Computed values

Formula  System  Method  Remark  Result
NH2/NH-terminated β-Si3N4(0001) (6.0 NH2/nm², 6.0 NH/nm²)  etch step (*N)2(*NH)Si(CH3) + HF(g) + H2O(g) → (*N)2(*NH)SiF + CH4(g) + H2O(g) (HF replacing CH3, with H2O as the proton's relay), 1.50 nm² slab model  HSE06-D3(BJ)//r2SCAN+rVV10 with a ωB97M-V cluster correction  r2SCAN+rVV10 missed its lab check on barriers; a proton is already shared or passed in the adsorbed state  forward barrier from the adsorbed state 2.28 eV
otherwise clean germanium(001)-2×1, strained by +1.5% in-plane  reaction SiH2Cl* → SiH2* + Cl* (decomposition of an adsorbed fragment; the group's Cl moves to a surface Ge atom that is three or more bonds from its site, and its Si atom bonds to a surface Ge atom that is two bonds from its site) at the two atoms of one dimer (Ge-SiH2Cl and Ge-Cl), lateral cell area of 2.64 nm²  rev-vdW-DF2//r2SCAN+rVV10  r2SCAN+rVV10 missed its lab check on barriers; a state with two lone dangling bonds may have a lower, spin-polarized form; may be too high, as neighbouring dimers tilt alike at a saddle  energy barrier 0.96 eV; Ea,rev 0.34 eV
low-cristobalite SiO2(101) with 4.9 single silanol groups per square nanometre  reaction O-Hf(NEtMe)3* + AcOH → O-Hf(NEtMe)2(OAc)* + HNEtMe (co-reactant's ligand exchange; following O-H* + Hf(NEtMe)4 → O-Hf(NEtMe)3* + HNEtMe; the grafted Hf is bonded to one O and one OH of the surface), lateral cell area of 1.63 nm²  HSE06-D3(BJ)//r2SCAN+rVV10  r2SCAN+rVV10 missed its lab check on barriers; a higher saddle may lie on the way; a lower path may exist; the saddle may be that of another motion  Ea (relative to the adsorbed state) 0.84 eV; saddle-point energy relative to the separated reactants -0.13 eV
Si(100)-(2×1), with one F on each dimer atom  etch step F2(g) → F (on a further Si) + F (on the site's own Sn and its neighbour Si), with the surface's Sn-Si parted (the first reaction of F2 near the Sn-Si back bond of (*Si)2(*SiF)SnF; Sn in place of the reacting Si atom), 1.18 nm² cell  r2SCAN+rVV10  this method missed its lab check on barriers; another bond may react more easily; no saddle was found; the barrier from the intact adsorbed state is unknown  energy barrier measured from the path's initial state 0.00 eV